Q: What does TPSS give for AuP3O8 in C2/m (remark: doubtful)?
A: The hole effective mass (harmonic mean over directions) is 5.249 m0.